Simulation summary

A vanadium-on-C substitution in 4H-carborundum (4H polytype, quasi-cubic C site, neutral charge state with 3 unpaired electrons, V relaxed off-site into an interstitial–vacancy-like pair, defect concentration 1 × 10²⁰ cm⁻³, directionally averaged) was studied in HSE06 (partly with r²SCAN force constants) + T-matrix and Boltzmann transport (remark: the same calculation in r2SCAN missed its lab check; leaves out scattering by the defect's spin or reorientation; from a small supercell, whose images affect the defect strongly), where its κ_L (300 K, defect mass perturbation only) equals 269 W/mK and its phonon thermal conductivity at 300 K with defect-induced force-constant changes but no mass difference equals 220 W/mK.

Within r²SCAN + T-matrix and Boltzmann transport, a Sn-on-Ga substitution (Sn_Ga) in beta-gallia [C2/m] (octahedral Ga site, +1 charge state, free-carrier scattering neglected, defect concentration 1×10²⁰ cm⁻³, directionally averaged) (remark: this method missed its lab check on dopants that give free carriers) is found to have a κ_L (300 K, defect mass perturbation only) of 17.9 W/mK.

Within HSE06 (partly with r²SCAN force constants) + T-matrix and Boltzmann transport, a Ti-on-In substitution (Ti_In) in IGZO [R3m] (ordered cell, q = +1, no phonon-electron scattering, n_def = 1e20 cm⁻³, isotropic average) (remark: the same calculation in r2SCAN missed its lab check on dopants that give free carriers; the change in the bonds probably reaches beyond the atoms calculated; the real, disordered material conducts heat much less well) is found to have a κ_L (300 K, defect mass perturbation only) of 24.1 W/mK.

Within PBEsol (partly with r²SCAN force constants) + T-matrix and Boltzmann transport, C on Al's site in AlSb [F-43m] (charge +1, no free-carrier scattering, 1e20 defects/cm³) (remark: the same calculation in r2SCAN missed its lab check on dopants that give free carriers; the defect's scattering is probably a little low) is found to have a phonon thermal conductivity at 300 K with defect-induced force-constant changes but no mass difference of 25.6 W/mK.